Calculations on the band of the Mo-Cl stretch of Cl bonded to Mo and Ru (one mode per cell) at the reacting site after the step MoO2Cl2 → MoO2Cl* + Cl* on Ru(0001), with a quarter layer of O in hcp hollows (2×2) (in-plane cell area of 1.0 nm²) with rev-vdW-DF2 (remark: the product may have lower forms) yield an average length of the stretching bonds of 2.385 Å.
Calculations on the gas-phase dissociative ionization e⁻ + InCl2(hmds) → InCl(hmds)⁺ + Cl + 2 e⁻ (hmds: bis(trimethylsilyl)amido) with PBE0-D3(BJ)//ωB97X-D3(BJ) (remark: not checked against measurements) yield a 0 K thermochemical threshold energy of 10.41 eV.
Calculations on gaseous GeH2(NH2)2 (name: diaminogermane) with binary-encounter-Bethe (BEB) theory on Hartree-Fock orbitals with an ωB97M-V threshold (remark: this method missed its lab check) yield a peak electron-impact TICS of 9.40 Å².
Calculations on an As dangling-bond defect (two Ga back bonds) in the near-interface region of the Al2O3/GaAs(001) stack with As-terminated GaAs (0.7 Å into the GaAs from interface 1, the upper As-terminated (001) face of GaAs against Al2O3, total charge +1, reaction: As-H → bare As + H in a nearby bond) with HSE06 hybrid DFT (remark: one path at one site in one model; a route with other bond changes is lower; the bonds that change differ from those named; not checked against measurements) yield a transition-state energy relative to the neutral passivated site and a hole at the GaAs valence-band maximum of 1.7 eV.
With optB88-vdW//rev-vdW-DF2, we obtain for the reaction Co(CO)4* + O* → Co(CO)3* + CO2* on the Co(0001) surface (remark: the same calculation in rev-vdW-DF2 missed its lab check; a ligand is bound by another atom than usual; a lower path, on which other bonds change too, may exist; only an estimate, as no saddle converged) an E_a relative to separately adsorbed reactants of 2.12 eV.
Calculations on the gas-phase dissociative electron attachment e⁻ + Co(CO)(NO)(PMe3) → Co(CO)(PMe3) + NO⁻ with B2GP-PLYP-D3(BJ)//ωB97X-D3(BJ) (remark: not checked against measurements; spin-contaminated; an electronic state is unsure) yield a 0 K thermochemical threshold energy of 2.33 eV.
With HSE06 hybrid DFT, we obtain for the vacancy–nitrogen complex (VO–NO) in zircon (ZrSiO4) (charge 0, spin 1/2, about Cs symmetry, nucleus: Zr with 6 O at 2.07 to 2.27 Å and 1 N at 2.12 Å, 3.06 Å from the atom with the most spin) (remark: this charge is never the stable one) a C_Q(⁹¹Zr) of -42.6 MHz, an asymmetry parameter η of 0.82, a Voronoi spin population of the atom of 0.047 electrons, a N_s↑ − N_s↓ in the atom's PAW sphere of 0.001 electrons, a p-orbital spin population in the atom's PAW sphere of 0.001 electrons and a d-orbital spin population in the atom's PAW sphere of 0.019 electrons.
With rev-vdW-DF2, we obtain for the band of the bend of OH bonded to Si (the highest in wavenumber of 3 such; one mode per cell) at the reacting site before the step O-Ru(C5H5)(CO)2* + H2O → O-Ru(OH)(CO)2* + CpH (earlier: RuCpEt(CO)2 binds at O-H and loses Et as C2H6) on hydroxylated α-cristobalite SiO2(101) (single silanols, 4.9 OH/nm²) (in-plane cell area of 1.6 nm²) (remark: not checked against measurements) an integrated IR absorption intensity per cell, polarised along the surface normal of 43 km/mol.
Calculations on thermal ALD of NiSi on Ni/Si-terminated NiSi(010) (axes b < a < c) from Ni(CH2CHCH2)2, then SiH4 (doses: 10 Pa for 2 s then 100 Pa for 10 s, with 5 s purges) with a mean-field microkinetic model on optB88-vdW//rev-vdW-DF2 (worse than guessing on published processes) (remark: this model missed its lab check; growth from the precursor alone may be false; the precursor already loosens a ligand as it lands; the model has no sink for the precursor's carbon, so any that stays limits growth; no sign that the precursor is stable; saturation is unsure, as dense layers rebuild the surface) yield an ALD window upper limit (scan range 50–400 °C) of 50 °C.
With r2SCAN meta-GGA, we obtain for the lanthanum–aluminum complex (LaHf–AlHf) in ordered Hf0.5Zr0.5O2 in Pc (polar orthorhombic phase, Hf and Zr in alternate (001) planes, charge -2, atom: O with 2 Zr at 2.02 to 2.19 Å and 1 Hf at 2.05 Å, 2.9 Å from the defect) a ground-state q_Bader(O) of -1.30 e and an O Bader charge variation ΔQ with respect to the perfect lattice of 0.04 e.
Calculations on the vacancy–niobium complex (VSn–NbSn) in rutile SnO2 in P4_2/mnm (lowest-energy configuration for each charge state) with DD-r2SCAN (remark: not checked against measurements) yield a relaxation volume at charge -3, Fermi level at the top of the valence band of 7.7 Å^3, a relaxation volume (charge state -3, electron reservoir at the CBM) of -18.2 Å^3, a linear strain dependence of the formation energy under in-plane biaxial tension on (001), defect charge -3, Fermi level pinned at the valence band edge of -206 meV/% and a ∂E_form/∂ε for [100] uniaxial loading with free lateral relaxation, tensile strain positive, charge -3, Fermi energy at the VBM of -41 meV/%.
Calculations on an O atom (neighbours Zn at 1.91 Å (which has 3 O), Zn at 2.07 Å (4 O), Zn at 2.14 Å (4 O), In at 2.14 Å (5 O); 2.35 Å from the defect) at an O vacancy (charge +2; the missing O was bonded to 1 In and 3 Zn; nearest metals Zn at 1.7 Å, Zn at 1.9 Å, Zn at 2.5 Å, In at 2.7 Å and Zn at 3.3 Å) in amorphous In-Zn oxide (In:Zn = 1:5) with r2SCAN with half a core hole (remark: such values missed their lab check; a learned potential made the glass; includes a lasting rearrangement of the glass) yield an O K-edge absorption onset shift relative to the same atom without the defect of 0.21 eV and an O K-edge XAS spectral centroid relative to that of the same atom in the absence of the defect of -0.37 eV.
Calculations on HF2⁻ attack on SiH(OSiH3)2–OSiH3 (molecular model of HSQ) in water with cleavage of the Si–O bond (plus 3 explicit H2O, etchant conc. 1 M, proceeding associatively) with ωB97M-V/C-PCM//B3LYP-D4 (remark: this method missed its lab check) yield an overall free-energy barrier ΔG‡ (25 °C, largest climb from the reactants or any earlier minimum) of 60.2 kJ/mol and a base-10 logarithm of the per-bond Eyring rate in s⁻¹ at 25 °C and an etchant concentration of 1 mol L⁻¹ of 2.2.
Calculations on an O atom (bonded to 3 Si at 1.73 to 1.84 Å; 4.6 Å from the defect's centre; 0.7 Å into the amorphous Si4O5N2 from the interface) at an O vacancy (charge +1; spin moment 1 μB; 4.7 Å into the amorphous Si4O5N2 from the interface) in a stack of Si4O5N2 on Si(001) with PBEsol ΔSCF on HSE06 geometries (remark: atoms' shifts narrowly missed their lab check; one small model of the interface; atoms move off their sites; a bond of the stack has broken) yield an initial-state contribution to the O 1s core-level shift relative to the same atom without the defect of 2.28 eV and a final-state (screening) contribution to the O 1s binding energy shift relative to the same atom in the defect-free structure of -0.23 eV.
With DFT (PBEsol), we obtain for perovskite BaZrO3 with 1 Zr replaced by Y and 1 O by F in a supercell of 8 formula units (most favorable arrangement found, cell and ions relaxed, space group Cm (No. 8), referred to pseudo-cubic axes a ≤ b ≤ c) (remark: not checked against measurements; the cell is polar, so this may be a frozen ferroelectric's response; includes local shifts around the defects) an ionic dipole moment per unit volume from formal charges of 1.3 μC/cm2.
Calculations on the perovskite phase of RbNbO3 (stress-free, space group Amm2, pseudocubic axes a ≤ b ≤ c) with DFT (PBEsol) (remark: the perovskite cell is probably only metastable; one mode may be slightly unstable) yield a lattice parameter a of 3.984 Å, a b-axis lattice constant of 4.111 Å, a c of 4.111 Å and a unit-cell volume per formula unit (V/Z) of 67.33 Å^3.
Calculations on GaAlAs2 in the P-4m2 structure with 6.25% Si occupancy of the As sublattice (1.4×10²¹ cm⁻³) (ordered-alloy model without spin-orbit coupling, periodic arrangement of neutral dopant atoms, undoped bulk r2SCAN cell dimensions) with TASK on r2SCAN geometries (remark: not checked against measurements) yield a root-mean-square matrix element for hole scattering by dopants, multiplied by the cell volume, at wavevector transfer 0.78 Å⁻¹ and 0.23 eV from the band edge of 110 eV Å³.
With G0W0@ωB97X-D3(BJ)//ωB97X-D3(BJ), we obtain for gaseous Zr(NCO)(NMe2)3 (name: tris(dimethylamido)(isocyanato)zirconium) (remark: not checked against measurements) a vertical ionization energy from occupied level 13 (counted from the HOMO, degenerate levels as one) of 16.5 eV, a vertical ionization energy from occupied level 14 (counted from the HOMO, degenerate levels as one) of 19.9 eV, a vertical ionization energy from occupied level 15 (counted from the HOMO, degenerate levels as one) of 23.0 eV, a vertical ionization energy from occupied level 16 (counted from the HOMO, degenerate levels as one) of 27.1 eV, a vertical ionization energy from occupied level 17 (counted from the HOMO, degenerate levels as one) of 27.3 eV and a vertical ionization energy from occupied level 18 (counted from the HOMO, degenerate levels as one) of 32.6 eV.
With r2SCAN-D4//ωB97X-D3(BJ), we obtain for the formation of MoO(SiClF2)Cl2 from MoOCl3 and SiF2 via gas-phase insertion (remark: the same calculation in ωB97M-V missed its lab check on transition metals' reaction enthalpies) a molar reaction enthalpy Δ_rH at T = 298 K of -175.9 kJ/mol.
With HSE06 hybrid DFT, we obtain for the calcium–boron complex (CaAl–BAl) in wurtzite AlN (charge +1, spin 1, about C1 symmetry, nucleus: Al with 4 N at 1.86 to 1.91 Å, 4.52 Å from the atom with the most spin) (remark: the isotropic part lacks core polarization) an isotropic component of the aluminum-27 hyperfine interaction of -14.0 MHz and a b(²⁷Al) = (A_∥ − A_iso)/2 of 0.50 MHz.
With r2SCAN meta-GGA, we obtain for an O atom (bonded to 3 In and 1 Zn at 2.09 to 2.28 Å) in amorphous In-Zn oxide (In:Zn = 2:1) (defect-free, quenched sample 7) (remark: such values missed their lab check; a learned potential made the glass) a ¹⁷O quadrupole coupling C_Q (eQV_zz/h) of 2.12 MHz and an electric field gradient asymmetry parameter of 0.82.
Calculations on the Σ99 (771)[1-10] symmetric tilt grain boundary in fcc Cu (loaded normal to the GB at 0 K, lateral dimensions fixed, 66-site bicrystal, minimum width 2.5 Å, GB spacing 12 Å, 450 eV cutoff, strain relative to the clean bicrystal length, tension positive) with DFT (PBEsol) (remark: a lower structure of the boundary exists; not fully relaxed; a rearranged structure's, as it has already given way in part) yield a σ_n at ε = 22.5% of 15.1 GPa, a σ_n at ε = 24% of 15.9 GPa, a σ_n at ε = 27% of 15.6 GPa and a σ_n at ε = 30% of 15.4 GPa.
Calculations on interstitial hydrogen in amorphous gallium zinc oxide (Ga:Zn = 2:1) (168-atom cell, configuration 7) with HSE06 (relaxed in HSE06) (remark: a learned potential made the glass; the activation energy is too high, to judge by measurements) yield a macroscopic migration barrier, highest saddle on the easiest long-range path minus deepest-site energy, q = +1 of 1.05 eV.
Calculations on a C atom (in C5H7O2, which has no bond to the surface; bonded to O and 2 C; one of 2 alike) of reacted acetylacetone (enol) (split into C5H7O2 (with no bond to the surface) and H (on O)) on MgO(111) after surface hydroxylation, with 13.1 OH/nm² in bridging positions (surface coverage 1.09 nm⁻²) with HSE06 ΔSCF on r2SCAN+rVV10 geometries (remark: not checked against measurements; other products may be lower; less sure, as electrons probably drifted into a level that the hole pulls down) yield a core-electron binding-energy shift of C 1s relative to C bonded to O and 2 C in Hacac vapour, C–O 1.25 Å, C–C 1.43 to 1.50 Å of -2.69 eV.